Simulation summary

At the GGA-PBEsol level, Ga2AlBP4 (R3m) (-2.25% biaxial strain in the (11-20) plane, other dimensions held) shows a strain energy of 14.56 meV atom⁻¹ and a mean in-plane normal stress in the tension-positive convention of -6.032 GPa.

According to PET-OMAD-S (machine-learned potential), CuAu-ordered AlGaN$_{2}$ (P$\bar{4}$m2) (+2.25% shear strain between [100] and [001]) has a strain energy of 2.564 meV atom⁻¹ and a shearing stress of 3.342 GPa.

According to GGA-PBEsol, Ga$_{2}$CuAsS$_{2}$ (I$\bar{4}$m2) (+2% uniaxial strain along [100]) has a strain energy of 2.456 meV atom⁻¹ and a uniaxial stress σ (positive in tension) of 2.012 GPa.

At the SOGGA level, Al$_{2}$GaBN$_{4}$ (I$\bar{4}$) (-3% biaxial strain in the (001) plane, other dimensions held) shows a strain energy of 29.67 meV atom⁻¹ and a mean in-plane normal stress in the tension-positive convention of -17.82 GPa.

At the Stillinger-Weber (force field) level, Zn$_{3}$Cd$_{2}$S$_{2}$Se$_{3}$ (Imm2) (+1.5% biaxial strain in the (001) plane) shows a strain energy of 3.463 meV atom⁻¹ and a mean in-plane normal stress in the tension-positive convention of 1.578 GPa.

According to DFT-LDA, indium aluminum phosphide (InAl$_{2}$P$_{3}$) (I$\bar{4}$m2) (+2% uniaxial strain along [001]) has a strain energy of 2.041 meV atom⁻¹ and a uniaxial stress σ (positive in tension) of 1.537 GPa.

At the r2SCAN-L level, GaInAsP (P$\bar{4}$m2) (+1.5% uniaxial strain along [001]) shows a strain energy of 1.956 meV atom⁻¹ and a uniaxial stress σ (positive in tension) of 1.186 GPa.

According to r2SCAN meta-GGA, zinc monoxide (F$\bar{4}$3m) (+2.4% uniaxial strain along [001]) has a strain energy of 1.267 meV atom⁻¹ and a uniaxial stress σ (positive in tension) of 1.506 GPa.